{"compound": "product-side complex on the gas-phase ligand-exchange pathway from IrCl3 + Zn(C2H5)2 to Ir(C2H5)Cl2 + Zn(C2H5)Cl", "system": "triplet state", "method": "ωB97M-V//ωB97X-D3(BJ)", "remark": "not checked against measurements; strong spin-orbit coupling is left out", "enthalpy at 298 K relative to the separated reactants [kJ/mol]": -267.0}